DFT results

rhombohedral ordered In0.5Al0.5P0.5As0.5 (R3m, No. 160), As_{i}× defect, (0001) biaxial strain ε = -1.5% (indexed on the ordered crystal's axes), 28 atoms per cell, elemental reference states | PBE+D3(BJ) (remark: doubtful: it includes the strain energy of another functional's geometry) | defect formation enthalpy ΔH_f: 2.6 eV
aurostibite (AuSb2), (001) face, 6.7 Å slab | r2SCAN+rVV10 | work function Φ: 4.7 eV
monoclinic BeHg2Zn (001) surface (P21, No. 4), 6.3 Å slab | PW91 | work function Φ: 4.3 eV
hexagonal ordered InGa0.5Al0.5O3 (P-6m2, No. 187), Cd_{In} defect, 1 out of 6 | r2SCAN | total magnetization of the cell: 1 μ_B | maximum local spin moment: 0.098 μ_B
AlMo (Cmmm), (100) surface, 9.9 Å film | PBEsol | work function Φ: 4.0 eV
In3Ga3Te5Se (Pm) | TPSS (remark: doubtful: it includes the strain energy of another functional's geometry) | enthalpy of formation: -0.3 eV per atom
tetragonal Co2HfSi2 (100) surface (I4/mmm, No. 139), 7.4 Å slab | PET-OMat-S (machine-learned potential) | surface energy γ: 2.5 J m⁻²
GaP (110) surface, 7.8 Å slab | PBE+D3 (remark: doubtful: it includes the strain energy of another functional's geometry) | surface energy γ: 1.0 J m⁻²; vs measured: surface energy = 0.94 J/m² ((110) face, fracture energy, fracture experiments)